{"formula": "La₄Ir₃Sn intermetallic", "sg": "Pmm2", "case": "at 3 GPa", "xc": "GGA-PBEsol", "V/N [Å³ per atom]": 24.1}
{"formula": "B2 SnTe", "case": "at 8 GPa", "xc": "WC", "density of states N(E) averaged over approximately E_F ± 0.2 eV [states/eV per atom]": 0.607, "mean Fermi speed [10⁵ m/s]": 10.13}